Computed values

GGA-PBE run on Co₂RhRu (space group P3m1) finished: density of states within about 0.2 eV of the Fermi level = 1.052 states/eV per atom, mean Fermi velocity = 3.634 10⁵ m/s, spin polarisation near the Fermi level = -6.79 %, largest spin moment on one atom = 1.676 μB
GGA-PBE run on PtGe₃Se₃Te (space group P4/mmm) (remark: doubtful) finished: density of states within about 0.2 eV of the Fermi level = 0.246 states/eV per atom
revPBE run on Fe₄P (space group Pm-3m) finished: density of states within about 0.2 eV of the Fermi level = 1.041 states/eV per atom, spin polarisation near the Fermi level = -62.17 %, largest spin moment on one atom = 3.129 μB
LDA run on CoPdPt (space group P3m1), on the lattice of CoPdNi finished: density of states within about 0.2 eV of the Fermi level = 1.059 states/eV per atom, mean Fermi velocity = 3.899 10⁵ m/s, spin polarisation near the Fermi level = -47.71 %, largest spin moment on one atom = 1.843 μB